Computed values

formula & symmetry & case & theory & remark & result \\
\hline
diamond cubic Si & - & $\mathrm{C_{i}}$–$\mathrm{O_{i}}$ center, charge +1, spin 1/2, about Cs symmetry, nucleus: Si with 4 Si at 2.32 to 2.36 Å, 3.38 Å from the atom with the most spin, mean of 2 alike & DD-PBE0 on HSE06 geometries & sensitive to the k-mesh & net spin on the atom (in its Voronoi cell) 0.038 electrons \\
4H-SiC & P63mc & B on C's site next to interstitial C, 4H polytype, charge 0, spin 1/2, on the quasi-cubic site of C, about Cs symmetry, nucleus: Si with 3 C at 1.86 to 1.87 Å and 1 B at 1.87 Å, 2.88 Å from the atom with the most spin & HSE06 hybrid DFT & this charge is never the stable one & net spin on the atom (in its Voronoi cell) 0.063 electrons; net s spin on the atom (in its PAW sphere) 0.014 electrons; net p spin on the atom (in its PAW sphere) 0.038 electrons; net d spin on the atom (in its PAW sphere) 0.004 electrons \\
monoclinic HfO2 & P21/c & C on O's site next to Si on Hf's site, charge +3, spin 1/2, on the O site with 3 Hf at a mean 2.08 Å, about C1 symmetry, nucleus: Hf with 7 O at 2.04 to 2.42 Å, 3.2 Å from the atom with the most spin & DD-PBE0 on HSE06 geometries & - & net spin on the atom (in its Voronoi cell) 0.014 electrons \\